Computed values

Formula  Symmetry  System  Functional  Remark  Result
hexagonal MgSc2N  P63/mmc  -  BLYP  -  DOS near E_F (about ±0.2 eV) 1.042 states/eV per atom
cubic Hf2RuRh  Fm-3m  -  BEEF-vdW  -  DOS near E_F (about ±0.2 eV) 0.762 states/eV per atom; Fermi-surface average of v_F 4.008 10⁵ m/s
monoclinic Ru3Co2Ni2 (010) surface  Cm  film thickness 3.9 Å  HISS  doubtful: the run may have ended in a false, metastable or unconverged electronic or spin state  DOS near E_F (about ±0.2 eV) 0.198 states/eV per atom; spin polarization P close to the Fermi level -6.10 %; maximum local spin moment 2.436 μB
tetragonal RhPt4Al5 (101) surface  P4/m  film thickness 5.6 Å  r2SCAN  -  DOS near E_F (about ±0.2 eV) 0.373 states/eV per atom
monoclinic MnNi3Ga  C2/c  -  LDA  -  DOS near E_F (about ±0.2 eV) 0.718 states/eV per atom; spin polarization P close to the Fermi level -6.21 %; maximum local spin moment 3.217 μB
hexagonal LaRuIn (10-10) surface  P-62m  film thickness 19.3 Å  HISS  -  DOS near E_F (about ±0.2 eV) 0.458 states/eV per atom
tetragonal ZrAu2Al2 (100) surface  P4/nmm  film thickness 6.1 Å  PBEsol  -  DOS near E_F (about ±0.2 eV) 0.667 states/eV per atom
orthorhombic BaPtPdAl2 (110) surface  Cmme  film thickness 4.5 Å  HSE06  doubtful  DOS near E_F (about ±0.2 eV) 0.430 states/eV per atom
tetragonal Co2PdNi2 (110) surface  I4/mmm  film thickness 3.6 Å  HSE06  doubtful: the cells may be in different spin or electronic states, so their differences needn't come from the stated change  DOS near E_F (about ±0.2 eV) 0.174 states/eV per atom; spin polarization P close to the Fermi level 39.16 %; maximum local spin moment 2.412 μB
Rh2In3  P-3m1  -  HSEsol  -  DOS near E_F (about ±0.2 eV) 0.531 states/eV per atom
YScAg4  P4/mmm  (101) surface, 10.0 Å film  r2SCAN  -  DOS near E_F (about ±0.2 eV) 0.522 states/eV per atom
tetragonal La2AsTe  P4/mmm  -  vdW-DF2  -  DOS near E_F (about ±0.2 eV) 0.466 states/eV per atom; Fermi-surface average of v_F 5.661 10⁵ m/s
rhombohedral BaNi3 (11-20) surface  R-3m  film thickness 12.2 Å  HSE06  -  DOS near E_F (about ±0.2 eV) 0.443 states/eV per atom
tetragonal Ba2O (100) surface  P4/nmm  film thickness 10.1 Å  MS-PBEl  doubtful  DOS near E_F (about ±0.2 eV) 0.796 states/eV per atom
Zr5Zn  P4/mmm  (110) surface, 8.9 Å film  r2SCAN  -  DOS near E_F (about ±0.2 eV) 1.460 states/eV per atom
tetragonal Ta2Ru3Al (101) surface  P4/mmm  film thickness 8.8 Å  AM05  -  DOS near E_F (about ±0.2 eV) 0.672 states/eV per atom
tetragonal Mg2Pd3Zn (110) surface  P4/mmm  film thickness 6.3 Å  WC  -  DOS near E_F (about ±0.2 eV) 0.447 states/eV per atom
NiAs-type AlP  P63/mmc  -  LDA  -  DOS near E_F (about ±0.2 eV) 0.168 states/eV per atom; Fermi-surface average of v_F 6.298 10⁵ m/s
tetragonal Ta2NbGa2 (100) surface  P4/mbm  film thickness 13.7 Å  WC  -  DOS near E_F (about ±0.2 eV) 0.612 states/eV per atom
cubic Sc6Sn2N (111) surface  Fm-3m  film thickness 15.4 Å  r2SCAN+D3(BJ)-ATM  -  DOS near E_F (about ±0.2 eV) 1.159 states/eV per atom
tetragonal Sc2NiAg (110) surface  P4/mmm  film thickness 4.5 Å  LDA  -  DOS near E_F (about ±0.2 eV) 0.977 states/eV per atom
Ti2TaIr  -  slab model of the (110) surface, about 9 Å thick, with rhodium in place of the outermost iridium  GAM  -  DOS near E_F (about ±0.2 eV) 1.010 states/eV per atom
monoclinic Sc5SnTe5 (100) surface  C2/m  film thickness 18.4 Å  HSE06  -  DOS near E_F (about ±0.2 eV) 0.337 states/eV per atom
NiZn2Al6  P-62m  (10-10) surface, 6.0 Å film  PBEsol  -  DOS near E_F (about ±0.2 eV) 0.394 states/eV per atom
D022 VPt3 (100) surface  I4/mmm  film thickness 7.7 Å  r2SCAN  -  DOS near E_F (about ±0.2 eV) 0.902 states/eV per atom; spin polarization P close to the Fermi level 34.36 %; maximum local spin moment 1.599 μB
orthorhombic Ba2SnBi2  Immm  -  mBEEF  -  DOS near E_F (about ±0.2 eV) 0.480 states/eV per atom
hexagonal Zr6GaBi2 (10-10) surface  P-62m  film thickness 19.9 Å  HSE06  -  DOS near E_F (about ±0.2 eV) 0.493 states/eV per atom
orthorhombic LaPdSn (001) surface  Pnma  film thickness 7.9 Å  HSE06  -  DOS near E_F (about ±0.2 eV) 0.516 states/eV per atom
rhombohedral Ba2AuCu (11-20) surface  R3m  film thickness 9.1 Å  LDA  -  DOS near E_F (about ±0.2 eV) 0.520 states/eV per atom
monoclinic La3Ru2Cu4 (001) surface  C2/m  film thickness 8.0 Å  r2SCAN  -  DOS near E_F (about ±0.2 eV) 0.412 states/eV per atom
HfGe  -  slab model of the (001) surface, slab thickness of about 10 Å  PBEsol  -  DOS near E_F (about ±0.2 eV) 0.338 states/eV per atom
1T-Ta2CS2  P-3m1  ultrathin sheet, thickness of 2 layers  r2SCAN+D3(BJ)  -  DOS near E_F (about ±0.2 eV) 0.265 states/eV per atom